DFT results

## La4P2TeSe (#10)
r2SCAN+rVV10 results
plasma frequency: 3.51 eV
rms Fermi velocity: 5.69 ×10⁵ m/s
resistivity times mean free path: 23.7 ×10⁻¹⁶ Ω m²
lowest plasma frequency: 3.04 eV
highest plasma frequency: 3.76 eV
resistivity times mean free path along best axis: 20.9 ×10⁻¹⁶ Ω m²